Computed values

With DFT (r2SCAN), we obtain for an In atom (bonded to 6 O; 2.81 Å from the defect) at an O vacancy with one H 3.8 Å away (charge -1; as H on metal; the missing O was bonded to 3 In and 1 Zn; the metals nearest to the vacant site are Zn at 1.8 Å, In at 1.8 Å, In at 2.2 Å, Zn at 2.9 Å and In at 3.2 Å) in a-In-Zn-O (cation ratio In:Zn = 2:1) (remark: not checked against measurements; a learned potential made the glass; it may ionize in a larger cell; metals trap two of the electrons, and in HSE06 such forms are almost never as stable as charge +1; without the cell's charged background, about 0.2 eV higher per unit of positive charge; with the core hole its sign may differ) an initial-state chemical shift of the In 1s binding energy from its mean in the defect-free film of -0.01 eV and an initial-state In 1s core-level shift (CLS) from the same atom's binding energy in the pristine structure of 0.02 eV.

With rev-vdW-DF2, we obtain for the band of the C-H stretch of CH3 bonded to Mo (one mode per cell) at the reacting site after the step O-MoCl4* + AlMe3 → O-MoMeCl3* + AlMe2Cl (earlier: MoCl5 binds at O-H and loses Cl as HCl) on α-cristobalite SiO2(101) with 4.9 single silanols per nm² (1.6 nm² cell) (remark: the product may have lower forms) an avg. bond length (stretching bonds) of 1.101 Å.

Calculations on oxygen vacancy near the a-HfO₂/a-InGaZn₄O₇ interface (2.7 Å into the a-InGaZn₄O₇ from interface 1) with TASK (remark: one site in one model; one charge is only metastable; includes a wider rearrangement of the stack; an unsure charge correction; a lower structure may be missing; the same calculation in HSE06 missed its lab check) yield a Fermi level above the amorphous InGaZn₄O₇ VBM at which charge states +2 and +1 have equal formation energy of 4.30 eV.

With rev-vdW-DF2, we obtain for the reaction Ir(MeCp)(cod)* → Ir(MeCp)* + cod* on Ir(111) precovered with 1.2 (MeCp) per nm² (1.61 nm² cell, cod: 1,5-cyclooctadiene) (remark: this method missed its lab check on clean surfaces' barriers; a lower path, on which other bonds change too, may exist; DFT didn't follow the whole path) a forward activation barrier from the adsorbed reactant of 2.10 eV and a TS energy vs. gas-phase reactant of 0.96 eV.

With DFT (r2SCAN), we obtain for Ru migration by the interstitial mechanism in zinc-blende ZnS (space group F-43m) (path: the lowest for long-range travel, charge 0) (remark: not checked against measurements) a migration barrier at a hydrostatic volumetric strain of -1.5% of 0.716 eV, a migration barrier at a hydrostatic volumetric strain of +1.5% of 0.596 eV, a lowest migration barrier over all orientations under -2% biaxial strain in the (001) plane of 0.671 eV, a lowest migration barrier over all orientations under +2% biaxial strain in the (001) plane of 0.569 eV, an Em under [110] uniaxial stress at -1% strain (most favourable orientation) of 0.644 eV and an Em under [110] uniaxial stress at +1% strain (most favourable orientation) of 0.609 eV.

Calculations on vanadium (V, which isn't a vacancy) on Mg's site in Mg3CdTe4 (space group P-43m) (an ordered alloy, with the pure elements as reservoirs) with rev-vdW-DF2 with HSE06 band edges (remark: not checked against measurements) yield an E_form (EF at midgap) of 2.48 eV and an equilibrium charge state for a mid-gap Fermi level of 1 e.

With r2SCAN ΔSCF on r2SCAN+rVV10 geometries, we obtain for a C atom (bonded to 3 H and N; one of 8 alike) of intact adsorbed Ti(NMe2)4 on bare TiSi₂ (001) substrate (C54 phase) (areal coverage of 0.64 per square nanometer) (remark: its lab check passed, but had no case like this; the thin slab distorts; the surface is metastable, as it has a lower form; partly dissociated, with a bond stretched by over 18%) a C 1s core-level binding energy (CLBE, Fermi-level reference, aligned to one measured peak) of 285.49 eV.

Calculations on the reaction Pt(CH3)3Cp(g) + (CH3)3CNH2(g) → Pt(s) + CH3C(CH2)NH2(g) + 9/2 C2H4(g) with rev-vdW-DF2 (remark: this method missed its lab check, putting depositions too far uphill) yield a reaction energy from total electronic energies of 1.90 eV, a reaction free energy ΔG(T = 200 °C, pi = 1 bar for each gas) of -0.94 eV, a reaction free energy ΔG(T = 300 °C, pi = 1 bar for each gas) of -1.48 eV and a reaction free energy ΔG(T = 400 °C, pi = 1 bar for each gas) of -2.01 eV.